Hf(NEtMe)4 adsorbed on hydroxylated wurtzite ZnO(0001), with 5.6 bridging OH per nm², coverage 0.69 per nm², intact
functional: r2SCAN+rVV10
remark: the slab has an unscreened polarization field; a bond of the surface opens
shortest interfacial Hf-O bond, adsorbate Hf to substrate O: 2.20 Å
shortest interfacial N-Zn bond, adsorbate N to substrate Zn: 2.04 Å
largest Hf-N bond length change upon adsorption: 0.332 Å
largest C-N bond length change upon adsorption: 0.020 Å
largest C-H bond length change upon adsorption: 0.018 Å